{"compound": "the aqueous cleavage of the Si-N bond of SiF3-N(CH3)2 (a cluster model of SiCN) by water", "system": "3 further explicit waters, in pure water, associative path", "method": "DLPNO-CCSD(T)/CBS//B3LYP-D4 plus ωB97M-V/SMD solvation", "remark": "this method missed its lab check; in ωB97M-V/SMD it lies below a neighboring minimum, so is no barrier from that side", "Gibbs energy of the third transition state relative to the separated reactants (2 H transfers, 25 °C) [kJ/mol]": 36.4}
{"compound": "Si2H6(ads) → SiH3SiH2(ads) + H(ads) on Si-terminated CoSi2(111), CO-precovered at 3.6 nm⁻²", "system": "periodic surface cell of 1.12 square nanometres", "method": "r²SCAN+rVV10//rev-vdW-DF2", "remark": "the same calculation in rev-vdW-DF2 missed its lab check on clean surfaces' barriers; an adsorbed state may be short-lived", "reverse activation barrier from the separately adsorbed products [eV]": 1.20}
{"compound": "amorphous InGaO_x (In/Ga = 2/1)", "system": "Ga atom (bonded to 6 O at 1.87 to 2.15 Å), pristine, quenched model 4", "method": "HSE06 on r²SCAN geometries", "remark": "such values missed their lab check; a learned potential made the glass", "quadrupole coupling C_Q of ⁷¹Ga [MHz]": -13.4}
{"compound": "α-Al2O3", "space_group": "R-3c", "system": "Ge on Al's site next to La on Al's site, charge -1", "method": "r2SCAN meta-GGA", "Bader charge of Al (one atom 4.3 Å from the defect's centre) [e]": 2.52}
{"compound": "isolated Ag adatom on clean anatase TiO2(101)", "method": "DFT (PBEsol)", "remark": "the same calculation in r2SCAN+rVV10 missed its lab check on metal adatoms", "adsorption energy from the free atom (negative if bound) [eV]": -1.162}
{"compound": "the reaction TiCl4* → TiCl3* + Cl* on Al-terminated γ-TiAl(110) precovered with 17.5 Al per nm²", "system": "1.37 nm² cell", "method": "harmonic transition-state theory on r²SCAN+rVV10//rev-vdW-DF2", "remark": "the same calculation in rev-vdW-DF2 missed its lab check on clean surfaces' barriers; the energy of spin polarization is rev-vdW-DF2's; DFT didn't follow the whole path; the slab's lower magnetic state isn't used; may be too fast, as any rise to the separated fragments isn't counted", "log10 of the forward rate constant in s⁻¹ (200 °C)": 9.4, "log10 of the forward rate constant in s⁻¹ (300 °C)": 10.0, "log10 of the forward rate constant in s⁻¹ (400 °C)": 10.4, "log10 of the reaction probability per collision from the gas (300 °C)": 0.0}
{"compound": "AlN, layered hexagonal, buckling suppressed by constraint, cation-site dopants Mg (8.33%) and Zr (8.33%)", "system": "pinned to the wurtzite polymorph's (0001) surface mesh, biaxial in-plane strain of -3%, cation disorder from a single Al40Mg4Zr4N48 SQS", "method": "r²SCAN+rVV10", "effective coordination number of Al": 3.2, "mean bond length of Al [Å]": 1.773, "effective coordination number of Mg": 3.5, "mean bond length of Mg [Å]": 1.918, "effective coordination number of Zr": 3.7, "mean bond length of Zr [Å]": 1.973}
{"compound": "AlCl3(ads) → AlCl2(ads) + Cl(ads) on Al-terminated Al3Ti(110), CH3CH(CH3)O-precovered at 3.6 nm⁻²", "system": "periodic surface cell of 1.4 square nanometres", "method": "RPBE//rev-vdW-DF2", "remark": "the layer rearranges into a higher form than its reference, and a lower one may exist; no saddle was found on the path; the top lies below the separated reactants or products", "energy of the proposed path's top relative to the gas-phase reactant [eV]": 0.08, "energy of the proposed path's top less that on the clean surface, both relative to the gas [eV]": 1.05}
{"compound": "ScAl", "space_group": "#221", "system": "Cu dopant on an Al site (Cu(Al))", "method": "r2SCAN meta-GGA", "Bader charge of Cu [e]": -1.26, "magnetic moment of Cu [μB]": 0, "relaxation volume [Å³]": -2.6, "shortest Cu-Sc distance [Å]": 2.82, "shortest Cu-Al distance [Å]": 3.31}
{"compound": "ferroelectric orthorhombic hafnia", "system": "Zr dopant on a Hf site neighboring a C dopant on an O site (Zr(Hf)–C(O)), charge -1, spin 1/2, on the O site with 4 Hf at a mean 2.18 Å, about C1 symmetry, nucleus: O with 4 Hf at 2.12 to 2.27 Å, 2.53 Å from the atom with the most spin", "method": "PBEsol on HSE06 geometries", "remark": "this charge is never the stable one; the electron may be partly the host's own", "isotropic ¹⁷O hyperfine coupling a [MHz]": -27.2, "axial ¹⁷O hyperfine coupling b (A∥ = a + 2b) [MHz]": -11.2, "quadrupole coupling eQVzz/h of ¹⁷O [MHz]": -1.15, "net spin on the atom (in its Voronoi cell) [electrons]": 0.074}
{"compound": "hexagonal lanthana", "space_group": "#164", "system": "H at an interstitial site neighboring a N dopant on an O site (H(i)–N(O)), charge +1, spin 1/2, on the O site with 6 La at a mean 2.73 Å, about C1 symmetry, nucleus: N with 1 H at 1.03 Å and 6 La at 2.78 to 2.92 Å, part of the defect and with the most spin", "method": "r²SCAN on HSE06 geometries", "remark": "this charge is never the stable one; in a test radical the isotropic part was over 25% off the all-electron value", "isotropic ¹⁴N hyperfine coupling a [MHz]": 42.2, "axial ¹⁴N hyperfine coupling b (A∥ = a + 2b) [MHz]": 36.7}
{"compound": "the reaction AlF2I* → AlFI* + F* on Al-terminated NiAl(100)", "method": "harmonic transition-state theory on optB88-vdW//rev-vdW-DF2", "remark": "the same calculation in rev-vdW-DF2 missed its lab check on barriers", "log10 of the forward rate constant in s⁻¹ (200 °C)": 7.8, "log10 of the forward rate constant in s⁻¹ (300 °C)": 8.8, "log10 of the forward rate constant in s⁻¹ (400 °C)": 9.4, "log10 of the backward rate constant in s⁻¹ (300 °C, per site at unit coverages)": 9.3, "log10 of the reaction probability per collision from the gas (300 °C)": 0.0}
{"compound": "a-InGaZnO4 terminated by OH at an areal density of 6.9 nm⁻²", "system": "band of the antisymmetric Ga-C stretch of CH3 bonded to Ga (one mode per cell) at the reacting site before the step O-GaMe2* + H2O → O-GaMe(OH)* + CH4 (earlier: GaMe3 binds at O-H and loses Me as CH4), slab model with a cell area of 1.2 nm²", "method": "r²SCAN+rVV10", "remark": "not checked against measurements; one small patch, and a learned potential made the glass", "infrared intensity (per cell, field normal to the surface) [km/mol]": 2.0}
{"compound": "ZnO", "space_group": "P63mc", "system": "N on O's site at the threading mixed (a+c) dislocation, Burgers vector 1/3⟨11-23⟩, line along [0001], glide plane (1-100), lowest core structure found, one defect per 10.4 Å of line", "method": "HSE06 on r²SCAN geometries", "remark": "the same calculation in r2SCAN missed its lab check in Si; the core shifts or is rebuilt, so it depends on the defects' spacing; may not be converged with the cell's size", "binding energy to the dislocation (positive if they attract, Fermi level at mid-gap, charge +2 at the core and 0 in the bulk) [eV]": 0.97, "binding energy to the dislocation (positive if they attract, charge 0) [eV]": 0.73, "binding energy to the dislocation (positive if they attract, charge -1) [eV]": 0.34}
{"compound": "an As vacancy with added 2 H near the interface of Al2O3 on As-terminated In0.5Ga0.5As(001)", "system": "1.1 Å into the In0.5Ga0.5As from interface 1, the upper As-terminated (001) face of In0.5Ga0.5As against Al2O3", "method": "HSE06 hybrid DFT", "remark": "one site in one model; the passivant doesn't stay bonded at the defect; its depth differs with its charge", "net spin moment (charge state +3) [μB]": 0.00}
{"compound": "amorphous GaZnO_x (Ga/Zn = 5/1)", "system": "O atom (bonded to 3 Ga at 1.83 to 1.88 Å), pristine, quenched model 7", "method": "r2SCAN meta-GGA", "remark": "such values missed their lab check; a learned potential made the glass", "quadrupole coupling C_Q of ¹⁷O [MHz]": 5.80, "field-gradient asymmetry η": 0.18}